## TaGaCaO5(0 0 1) surface in No. 15, against: SiC
band alignment (HSE06, as a correction to r²SCAN) results
remark: about 0.3 eV more on a face of like energy
minimum band offset relative to cubic SiC at the most stable surface (HSE06): 1.15 eV

## Ti3B2N2 in No. 166, dilute Cu solute
r²SCAN results
enthalpy of dissolution per Cu atom: 2.11 eV
dissolution energy of copper at saturation: 2.11 eV
volume change per Cu solute atom: 8.8 Å³
ΔH_sol(saturation) − ΔH_sol(elemental reference): 0.00 eV

## Ni16Hf6Ge7(1 0 0) surface in No. 225, NM calculation
r²SCAN results
γ_surf: 2.30 J/m2

## BiIn2Sb in No. 122
r²SCAN+rVV10 results
bulk modulus: 42 GPa